First-principles data

Ti3RuCu2 [P4/mmm], neutral Ti vacancy (next to 4 Cu and 4 Ru), 24-atom cell by r²SCAN+D3(BJ) (remark: doubtful) => total magnetic moment per cell 5.745 μB